M11-L gives Ag2 Ni1 Y3 (space group P4/mmm) a DOS near EF (about ±0.2 eV) of 0.783 states/eV per atom. WC predicts that Al1 Au1 B4 (space group P6/mmm) (lattice parameters set to MgAuB₄ values) has a DOS near EF (about ±0.2 eV) of 0.148 states/eV per atom. DFT (r2SCAN) gives Ta6FeP2 (space group P-62m) (+1.12% shear strain between [1-100] and [11-20]) a DOS near EF (about ±0.2 eV) of 0.657 states/eV per atom, a ΔE vs. the undeformed cell of 0.634 meV atom⁻¹ and a shear component of the stress tensor of 1.162 GPa. SCAN predicts that rock salt zirconium(III) nitride (space group Fm-3m) has a DOS near EF (about ±0.2 eV) of 0.320 states/eV per atom and an avg. Fermi velocity vF of 10.53 10⁵ m/s. r2SCAN+rVV10 gives Nb6 Ta1 (space group I4/mmm) (biaxial ε∥ = +2.4%, (001) plane) a DOS near EF (about ±0.2 eV) of 1.493 states/eV per atom. TASK gives RhPdAs (space group P4/nmm) (+1.6% uniaxial strain along [100], other dimensions held) a DOS near EF (about ±0.2 eV) of 0.141 states/eV per atom. LAK gives F6 Li1 Na2 (space group P321) (remark: doubtful: a missing or small moment may come from starting with too little spin, or none) a DOS near EF (about ±0.2 eV) of 1.716 states/eV per atom. hybrid DFT (HSE06) predicts that Br1 Ca2 N2 (space group C2/c) (remark: doubtful: the average over energy may be far from the value at the Fermi level itself, and can even change the other way) has a DOS near EF (about ±0.2 eV) of 0.123 states/eV per atom.